DFT (PBEsol) gives LiPt<sub>2</sub>Zr (P4/mmm) (on the lattice of LiNbPt2) a density of states N(E) averaged over approximately E<sub>F</sub> ± 0.2 eV of 0.633 states/eV per atom, a modulus of rigidity (Hill average) of 71.69 GPa, a Young's modulus (Voigt–Reuss–Hill average) of 190.2 GPa, a second-order elastic constant C<sub>11</sub> of 276.6 GPa, a second-order elastic constant C<sub>12</sub> of 132.3 GPa and a second-order elastic constant C<sub>13</sub> of 147.4 GPa.
PBE0 gives ordered Mo<sub>0.25</sub>W<sub>0.75</sub>Te<sub>2</sub> (Imm2) (+2% biaxial strain in the (010) plane) a computed direct gap E<sub>g</sub>,dir of 1.810 eV.